{"compound": "methylated a-SiO2 (SiOCH model) with 2.8 Si-CH3 and 1.4 OH per nm²", "system": "dicobalt hexacarbonyl tert-butylacetylene adsorbed on a full inhibitor layer of (dimethylamino)trimethylsilane (bound by SiMe3(NMe2) + H* → SiC3H9* + C2H7N; 0.7 per nm²), surface cell area 1.45 nm²", "method": "transition-state theory on rev-vdW-DF2//r²SCAN+rVV10", "remark": "not checked against measurements; one patch of a glass that a learned potential made; the slab may have a lower form; with estimated vibrations", "lg(k_des/s⁻¹), molecular desorption, T = 150 °C": 12.6}
{"compound": "TiN(111) ending in a complete oxygen layer at the would-be nitrogen sites, with every third O atom bonded to H", "system": "HfCl4 adsorbed on a full inhibitor layer of 3-hexyne (bound by hexyne + H* → C6H11*; 3.1 per nm²), less one molecule per cell,, surface cell area 1.62 nm²", "method": "transition-state theory on rev-vdW-DF2//r²SCAN+rVV10", "remark": "not checked against measurements; with estimated vibrations", "lg(k_des/s⁻¹), molecular desorption, T = 150 °C": 12.4}
{"compound": "bare Cu(111) surface", "system": "(cyclopentadienyl)tris(dimethylamido)hafnium adsorbed on a full inhibitor layer of thiophene (bound by thiophene → C4H3S* + ½ H2; 4.7 per nm²), surface cell area 1.48 nm²", "method": "transition-state theory on optB88-vdW//r²SCAN+rVV10", "remark": "not checked against measurements; with estimated vibrations", "lg(k_des/s⁻¹), molecular desorption, T = 150 °C": 10.6, "lg(k_des/s⁻¹), molecular desorption, T = 250 °C": 12.2}
{"compound": "bare Ru(0001) surface", "system": "TaCl5 adsorbed on a full inhibitor layer of butanethiol (bound by BuSH → C4H9S* + ½ H2; 5.7 per nm²), surface cell area 1.57 nm²", "method": "transition-state theory on rev-vdW-DF2//r²SCAN+rVV10", "remark": "not checked against measurements; with estimated vibrations", "lg(k_des/s⁻¹), molecular desorption, T = 250 °C": 12.4}